Calculated properties

- CuHfSe$_3$Tl (100) surface (Cmcm), atoms: as cut: r²SCAN+rVV10 semilocal IP 4.28 eV, electron affinity χ from a semilocal functional 3.58 eV
- LiInGeO4 (Pnma), (010) surface: r²SCAN+rVV10 semilocal IP 7.38 eV, electron affinity χ from a semilocal functional 4.21 eV
- alpha-BrNZr (001) surface: r²SCAN+rVV10 semilocal IP 6.72 eV, electron affinity χ from a semilocal functional 4.51 eV
- CuBe2GaSe4 (I-42m), (110) surface: r²SCAN+rVV10 semilocal IP 5.40 eV, electron affinity χ from a semilocal functional 3.43 eV
- AlGe$_6$O$_{16}$V (001) surface (Pmmm): r²SCAN+rVV10 semilocal IP 7.97 eV, electron affinity χ from a semilocal functional 6.83 eV
- N$_4$TiZn$_2$Zr (010) surface (Pm): r²SCAN+rVV10 semilocal IP 4.29 eV, electron affinity χ from a semilocal functional 2.54 eV
- TlScO2 (R-3m), (10-11) surface: DFT (r2SCAN) semilocal IP 4.68 eV, electron affinity χ from a semilocal functional 3.59 eV
- BiLiO$_3$ (0001) surface (R-3): r²SCAN+rVV10 semilocal IP 7.40 eV, electron affinity χ from a semilocal functional 5.68 eV
- O$_3$W (10-10) surface (P6$_3$cm): r²SCAN+rVV10 semilocal IP 8.62 eV, electron affinity χ from a semilocal functional 6.30 eV; vs lab value: O3W (P21/c): electron affinity = 6.4 eV
- monoclinic Cu$_2$S$_3$Si (010) surface: r²SCAN+rVV10 semilocal IP 5.37 eV, electron affinity χ from a semilocal functional 3.72 eV
- Cl$_6$Li$_2$Pd (100) surface (C2): r²SCAN+rVV10 semilocal IP 8.02 eV, electron affinity χ from a semilocal functional 6.53 eV
- I-Cu$_2$S$_4$W (001) surface (I-42m): r²SCAN+rVV10 semilocal IP 5.81 eV, electron affinity χ from a semilocal functional 4.26 eV